Computed values

SiTe2 (space group Ibam)
functional: DFT (LDA)
lowest zone-center optical phonon frequency (negative if imaginary): 47.47 cm⁻¹

Zr₂Ag₃ (space group P4/nmm)
functional: DFT-r2SCAN
D_calc: 8.700 g/cc
average nearest-neighbour interatomic distance: 2.897 angstrom
lattice parameter a: 3.515 angstrom
cell parameter along the c axis: 15.64 angstrom
average distance from the Ag site to its first coordination shell: 3.017 angstrom

Sn₂Se (space group Cmcm), pressure: 2 GPa
functional: DFT (LDA)
density of electronic states g(E) within roughly 0.2 eV on either side of the Fermi level: 0.088 states/eV per atom

AuZnIn (space group F-43m)
functional: DFT-r2SCAN
remark: doubtful: two programs disagree under PBEsol
λ: 0.537

RhPtAl₂ (space group Cmmm)
functional: HSEsol
density of electronic states g(E) within roughly 0.2 eV on either side of the Fermi level: 0.210 states/eV per atom
Fermi velocity averaged over the Fermi surface: 10.18 10⁵ m/s

Li2MgCdSb2 (space group P-4m2)
functional: PET-MAD-S 1.6+D3(BJ) (machine-learned potential)
enthalpy of formation: -0.59 eV atom⁻¹

ordered In₀.₂Al₀.₈P₀.₆As₀.₄ (space group Imm2), under biaxial strain of -2.4% in the (001) plane
functional: SevenNet-l3i5 (machine-learned potential)
strain energy per atom: 8.358 meV/atom
average of the two in-plane principal stresses (tension taken as positive): -2.456 GPa

KLi₂AsS₄ (space group I-42m)
functional: DFT (LDA)
calculated VBM–CBM gap: 1.44 eV